Calculated properties

Q: What does LAK give for Te_Sb in Al4 As1 Sb3 (#215) (1-in-12 replacement)?
A: The computed widest gap near the Fermi level is 1.325 eV and the computed gap between filled and empty levels is 0.000 eV.

Task: estimate the DFT-PBE result for Pb_Al in AlVO4 (aluminum orthovanadate) (#186) (1-in-6 replacement).
Answer: computed widest gap near the Fermi level 2.495 eV and computed gap between filled and empty levels 0.275 eV

Task: estimate the DFT (LDA) result for Ge_Si in alpha-quartz silicon dioxide (1-in-9 replacement).
Answer: computed widest gap near the Fermi level 5.290 eV and computed gap between filled and empty levels 5.290 eV
As measured, undoped SiO2 (quartz, P3121) has a band gap of 9.0 eV (approximate).

Q: What does DFT (LDA) give for N substituting for O in calcite-type InBO3 (R-3c) (16.7% N) (remark: doubtful)?
A: The computed widest gap near the Fermi level is 1.605 eV.
Experiment gives undoped InBO3 (calcite type, R-3c) a band gap of 5.3 eV (powder).

Task: estimate the DFT-r2SCAN result for a two-dimensional structure of Mo1 S4 W1.
Answer: computed widest gap near the Fermi level 1.758 eV and computed gap between filled and empty levels 1.758 eV

Q: What does LAK give for neutral V_As in chalcopyrite BeSnAs2 (#122) (periodic cell with 32 atoms)?
A: The computed widest gap near the Fermi level is 0.337 eV and the computed gap between filled and empty levels is 0.305 eV.

Task: estimate the HSE06@PBE result for Cd5 Mg1 Se6 (#156).
Answer: computed widest gap near the Fermi level 1.589 eV and computed gap between filled and empty levels 1.589 eV

Task: estimate the DFT-r2SCAN result for Cd_Zn (site 5 of 5) in ZnS (zinc(II) sulfide) (#8) (1-in-15 replacement).
Answer: computed widest gap near the Fermi level 2.664 eV and computed gap between filled and empty levels 2.664 eV
When undoped ZnS (phase not stated) is measured, the band gap is 3.6 eV (bulk).

Q: What does DFT (LDA) give for a two-dimensional structure of Bi2 Sb2 Se1 Te5?
A: The computed widest gap near the Fermi level is 0.692 eV and the computed gap between filled and empty levels is 0.692 eV.

Task: estimate the HSE06@PBE result for Li12 Mo1 N8 W1 (#115).
Answer: computed widest gap near the Fermi level 4.178 eV and computed gap between filled and empty levels 4.178 eV

Task: estimate the vdW-DF-cx result for neutral V_Zn in Cd2 S3 Zn1 (#44) (periodic cell with 30 atoms) (remark: doubtful: the moment doesn't fit the electron count, so bands are partly filled on this k-mesh).
Answer: computed widest gap near the Fermi level 1.515 eV and computed gap between filled and empty levels 0.000 eV

Q: What does DFT (LDA) give for neutral V_Ge in Ge1 O6 Si2 (#5) (periodic cell with 36 atoms)?
A: The computed widest gap near the Fermi level is 3.344 eV and the computed gap between filled and empty levels is 0.262 eV.

Q: What does PBE0 give for Hf1 O6 Pb2 Ti1 (#99)?
A: The computed widest gap near the Fermi level is 4.190 eV and the computed gap between filled and empty levels is 4.190 eV.

Q: What does HSE06@PBE give for zincblende magnesium selenide?
A: The computed widest gap near the Fermi level is 3.561 eV and the computed gap between filled and empty levels is 3.561 eV.
As measured, MgSe (F-43m) has a band gap of 4.05 eV (zinc blende, 300 K).

Q: What does revPBE+D3(BJ) give for a neutral Cd vacancy in a sheet of CdF2 (36-atom cell)?
A: The computed widest gap near the Fermi level is 4.021 eV and the computed gap between filled and empty levels is 0.000 eV.

Q: What does PBE+D4 give for CuPt-ordered GaAlAs2 (#160)?
A: The computed widest gap near the Fermi level is 0.694 eV and the computed gap between filled and empty levels is 0.694 eV.

Q: What does DFT-r2SCAN give for Ga_In in In1 N3 Sc1 Y1 (#156) (1-in-4 replacement)?
A: The computed widest gap near the Fermi level is 1.464 eV and the computed gap between filled and empty levels is 1.464 eV.

Task: estimate the DFT-HSE06 result for Ir_Fe in löllingite (iron diarsenide) (1-in-8 replacement) (remark: doubtful: the run may have ended in a false, metastable or unconverged electronic or spin state).
Answer: computed widest gap near the Fermi level 0.402 eV, computed gap between filled and empty levels 0.402 eV, net spin moment of the cell 1 μB and largest spin moment on one atom 1.029 μB
As measured, undoped FeAs2 (marcasite/loellingite type, Pnnm) has a band gap of 0.2 eV (300 to 550 K, thermal gap, from slope Eg/2kT, resistivity vs temperature).

Task: estimate the DFT-r2SCAN result for Mg substituting for Li in Li2CdMn3O8 (R-3m) (1 in 4).
Answer: computed widest gap near the Fermi level 1.469 eV and computed gap between filled and empty levels 0.000 eV

Q: What does DFT-PBE give for Ge substituting for P in zinc-blende GaP (F-43m) (1 in 16)?
A: The computed widest gap near the Fermi level is 1.394 eV and the computed gap between filled and empty levels is 0.000 eV.
As measured, undoped GaP (zincblende, F-43m) has a band gap of 2.3 eV (300 K).

Task: estimate the PBE0@PBE result for CsRb3H4 (Pm-3m).
Answer: computed widest gap near the Fermi level 4.099 eV and computed gap between filled and empty levels 4.099 eV

Q: What does DFT (LDA) give for Si_N (site 2 of 2) in Al1 N3 Sc2 (#71) (16.7% silicon-substituted, -1.5% equibiaxial strain in (001) ∥ cubic {110})?
A: The computed widest gap near the Fermi level is 0.436 eV and the computed gap between filled and empty levels is 0.000 eV.

Q: What does optB88-vdW give for wurtzite InN (P63mc) (under -1.5% of biaxial strain in the (0001) plane)?
A: The computed widest gap near the Fermi level is 0.219 eV and the computed gap between filled and empty levels is 0.000 eV.
Measurements on unstrained InN (wurtzite, P63mc) find a band gap of 0.69 eV (298 K).

Task: estimate the DFT (LDA) result for O_N (next to 4 Ge) in Ge5 N8 Sn1 (#166) (1-in-16 replacement).
Answer: computed widest gap near the Fermi level 0.847 eV and computed gap between filled and empty levels 0.000 eV